First-principles data

| formula | system | functional | remark | result |
|---|---|---|---|---|
| hydroxylated α-cristobalite SiO2(101) (single silanols, 4.9 OH/nm²) | band of the antisymmetric Si-H stretch of SiH2 bonded to I and O (one mode per cell) at the reacting site before the step O-SiH2I* + H2O → O-SiH2(OH)* + HI (earlier: SiH2I2 binds at O-H and loses I as HI), lateral cell size 1.6 nm² | DFT (PBEsol) | not checked against measurements; rough, from few k-points | sum of the two in-plane components of the infrared intensity per cell 66 km/mol |
| otherwise H-covered Si(001)-2×1 | band of the Si-H stretch of SiH bonded to Ge and two Si (one mode per cell) at the reacting site after the step Cl* + H* → HCl(g) (with one atom from each of two neighbouring top atoms that aren't dimerised (SiH-Cl and GeH-H); each site atom also has an outer H), 2.4 nm² cell | DFT (PBEsol) | not checked against measurements; the product may have lower forms | infrared intensity per cell for polarization perpendicular to the surface 14 km/mol |